Computed values

1. Pt4NiCu5 [#123]: EAM (force field) (remark: doubtful: it relaxed to a cell whose proportions differ from the given one's by over 8%) modulus of rigidity (Hill average) 51.37 GPa, E_VRH 140.4 GPa, elastic stiffness coefficient c11 260.4 GPa, elastic stiffness coefficient c12 113.8 GPa, elastic stiffness coefficient c13 157.3 GPa, elastic stiffness coefficient c33 207.4 GPa
2. Pb2H3Br [P-3m1]: RPA@r²SCAN E_f 0.1 eV per atom
3. YFe2O6 [#162]: SCAN+rVV10 magnetic moment per atom 0.6 μ_B/atom
4. Ge2H2Cl4 [#14]: DFT-LDA calculated smallest direct gap 3.974 eV
5. C8H8Br4 [#14], at 0.5 GPa: r²SCAN+D3(BJ) (remark: without LO-TO splitting) highest phonon wavenumber at q = 0 (without LO–TO splitting) 3129 cm-1
6. CaGa4O7 [#15], +1% uniaxial strain along [010]: GFN1-xTB (tight binding) elastic strain energy 0.453 meV atom⁻¹, σ (uniaxial, tension positive) 1.094 GPa
7. Pd3CoPtNi5 [#6], +3% biaxial strain in the (001) plane: GGA-PBEsol (remark: doubtful) elastic strain energy 21.32 meV atom⁻¹
8. CuAg2Sn4 [#12]: r²SCAN+rVV10 average DOS within approximately ±0.2 eV of the Fermi level 0.341 states/eV per atom